Formula	Symmetry	System	Method	Volume [Å³/atom]
tetragonal RhTa5	P4/mmm	+1% biaxial strain parallel to (001)	HSE06	17.4